Simulation summary

When a neutral Hg vacancy (site 1 of 3) in Cd2Hg3STe4 [Cm] (30-atom cell, from the pure elements) is calculated with PBEsol, the defect formation enthalpy ΔH$_{f}$ is 1.40 eV.
We ran PBEsol on a (001)-oriented surface of KFeCl$_{4}$ [P2$_{1}$/c] (4.9 Å film) and found that its electron affinity (EA) is 5.52 eV.
We ran PBEsol on a (010)-oriented surface of MgCd$_{2}$S$_{3}$ [Immm] (10.7 Å film) and found that its calculated smallest direct gap is 1.153 eV.
We ran PBEsol on NiAuSn$_{4}$ [P4/mmm] and found that its ΔH$_{f}$ is -0.17 eV atom⁻¹.
We ran PBEsol on the (010) surface of Ba2GaSnAs [P21/m] (4.6 Å film) and found that its ionization potential is 3.43 eV.
When FrRbK$_{2}$Cl$_{4}$ [P2/m] is calculated with r2SCAN, the ΔH$_{f}$ is -2.18 eV atom⁻¹.
When a (100)-oriented surface of NbWGe$_{2}$Si$_{2}$ [C2/m] (16.3 Å film) is calculated with PBEsol, the calculated E$_{gap}$ is 0.00 eV.
We ran PBEsol on USi [Pnma] and found that its net magnetization is 0.62 μB per atom.
We ran r2SCAN on Sc$_{3}$Ru$_{2}$Ir [P4/mmm] and found that its ΔH$_{f}$ is -0.78 eV atom⁻¹.
When a (100)-oriented surface of Sr$_{3}$SeTe$_{2}$ [Immm] (9.1 Å film) is calculated with HSEsol, the ionization potential is 4.77 eV.
We ran r2SCAN on a (001)-oriented surface of TiMnO$_{4}$ [P2/c] (9.7 Å film) (remark: not the ground state) and found that its largest atomic spin magnetic moment is 2.578 μ_B.
We ran optB88-vdW on the Hg$_\text{Zn}$ defect in Ba$_{2}$ZnAl$_{2}$ [C2/m] (1 in 7) (remark: doubtful: it includes the strain energy of another functional's geometry) and found that its substitutional energy is -0.85 eV.
We ran PBEsol on the V$_\text{Mg}$ (q = 0) defect in MgScNi$_{4}$ [F$\bar{4}$3m] (24-atom cell) and found that its D(E) averaged from about 0.4 eV below to about 0.4 eV above E$_{F}$ is 0.859 states/eV per atom.
We ran r2SCAN+D3(BJ)-ATM on a (110)-oriented surface of Rb$_{2}$VF$_{2}$Cl$_{4}$ [C2/m] (22.4 Å film) and found that its largest atomic spin magnetic moment is 0.800 μ_B.
When a (100)-oriented surface of K$_{4}$AgCl$_{5}$ [I4] (9.5 Å film) is calculated with HSE06, the ⟨d$_{NN}$⟩ is 2.855 Å, the geometric slab thickness excluding atomic radii is 8.986 Å and the minimum distance between any two atoms is 2.608 Å.
We ran r2SCANh on hexagonal YGaO$_{3}$ [P6$_{3}$cm] and found that its calculated largest energy gap near the Fermi level is 4.588 eV and its calculated HOMO-LUMO energy gap ΔE$_{HL}$ is 4.588 eV.
We ran HSE06 on a (11$\bar{2}$0)-oriented surface of HgAsP [P3m1] (5.2 Å film) and found that its calculated E$_{gap}$ is 1.25 eV.
When the RbK2I3 (010) surface [Immm] (10.7 Å thick film) is calculated with HSE06, the calculated smallest direct gap is 4.868 eV.
When a (10$\bar{1}$1)-oriented surface of Ca$_{6}$Sn$_{2}$O [P$\bar{3}$m1] (12.3 Å film) is calculated with HISS (remark: doubtful: it includes the strain energy of another functional's geometry), the specific surface energy is 0.78 J/m².
When a neutral Hf vacancy (site 1 of 2) in TiHf2NbO8 [Cmm2] (24-atom cell) is calculated with r2SCAN (remark: doubtful), the total magnetic moment per cell is 1.994 μ_B and the largest atomic spin magnetic moment is 0.757 μ_B.
When a (001)-oriented surface of HfAuIn [Cmcm] (5.1 Å film) is calculated with mBEEF, the workfunction is 4.03 eV.
We ran WC on a (101)-oriented surface of Hf$_{8}$Sn [I4/mmm] (7.8 Å film) and found that its D(E) averaged from about 0.2 eV below to about 0.2 eV above E$_{F}$ is 1.327 states/eV per atom.
When the Bi$_\text{Ag}$ defect in chalcopyrite AgAlSe$_{2}$ [I$\bar{4}$2d] (1 in 8) is calculated with WC, the calculated largest energy gap near the Fermi level is 0.724 eV and the calculated HOMO-LUMO energy gap ΔE$_{HL}$ is 0.178 eV. Measurements on undoped AgAlSe2 (chalcopyrite, I-42d) find a band gap of 2.55 eV.
When a (010)-oriented surface of Ba$_{2}$TiS$_{3}$Se [Immm] (9.8 Å film) is calculated with r2SCAN, the ionization potential is 4.50 eV.